First-principles data

Cu₃TaMg₂As₄ [P4̄2m, no. 111], gap: HSE06, wavelength: 589, thickness: 500
functional: r2SCAN with independent particles and HSE06's gap
spread of the onset of absorption between polarisations: 0.09 eV
absorption coefficient at 589 nm: 1.96 per μm
limiting solar efficiency of a film 500 nm thick: 12.7 %
electronic permittivity by independent particles: 9.93

Al₂CaO₄ [P2₁/m, no. 11]
functional: DFT-HSE06
computed band gap: 6.4 eV

Zn₂AsBr [I4̄2d, no. 122]
functional: DFT-HSE06
computed least direct gap: 2.30 eV

ReOs₂Bi₃O₁₁ [Pnnn, no. 48]
functional: DFT-r2SCAN
computed band gap: 0.0 eV

TiGeSi [Cmcm]
functional: DFT-r2SCAN
net magnetic moment: 0.0 μB per atom

NpCaO₄ [Cmmm, no. 65], temperature: 300
functional: r2SCAN+U
share of the heat-carrying phonons' scattering that is by four-phonon collisions at 300 K by the Boltzmann equation in r2SCAN+U: 9.0 %
free path beyond which half of the heat is carried at 300 K by the Boltzmann equation in r2SCAN+U: 24.3 nm

MoCu₄O₅ [I4̄, no. 82]
functional: r2SCAN+rVV10
computed least direct gap: 0.20 eV

MoInTe₂Br [Pca2₁, no. 29]
functional: r2SCAN+rVV10
net magnetic moment: 0.0 μB per atom

ScAsO₄(111) slab [Cmmm, no. 65]
functional: DFT-r2SCAN
ionization potential: 7.5 eV

KGa5SnP6 [P3m1]
functional: DFT-HSE06
computed least direct gap: 1.70 eV
density: 3.92 g/cm³
energy above competing phases: 28 meV/atom

Pd₂CaNa₂ [Pnma, no. 62]
functional: DFT-r2SCAN
shear modulus: 12 GPa
Young's modulus: 31 GPa

Nb2VMoSe6 [P6322], temperature: 300
functional: Boltzmann equation in r2SCAN
mean width of the phonons, as a share of their frequency, at 300 K by the Boltzmann equation in r2SCAN: 0.50 %
share of the lattice thermal conductivity that is tunnelling between modes at 300 K by the Boltzmann equation in r2SCAN: 1.93 %

TiHgCu₂Se₄ [P4̄2m, no. 111], temperature: 600, bands: hse06, carriers: holes, doping: 19
functional: perturbation theory (r2SCAN)
electronic permittivity, as AMSET was given it: 7.4

AlLuGeO₅ [Pbam, no. 55]
functional: DFT-r2SCAN
bulk modulus: 202 GPa

Ni₂Fe(100) slab [Cmmm, no. 65]
functional: DFT-r2SCAN
surface energy: 2.5 J/m²

Sb₂Se₂S [P6₃mc, no. 186]
functional: r2SCAN+rVV10
net magnetic moment: 0.0 μB per atom